Crystal; System; Functional; Remark; Nuclear quadrupole coupling constant C_Q of ⁶⁷Zn [MHz]
low-density a-InGaZnO4 (ρ = 4.75 g/cm³); "Zn atom (bonded to 4 O; 3.96 Å from the defect) at interstitial H (charge -1; as a hydroxyl; nearest metals Zn at 2.4 Å, In at 2.6 Å, In at 2.6 Å, In at 2.9 Å and Zn at 3.2 Å)"; LAK on r2SCAN geometries; "such values missed their lab check; a learned potential made the glass; it may ionize in a larger cell; metals trap two of the electrons, and in HSE06 such forms are almost never as stable as charge +1"; 18.3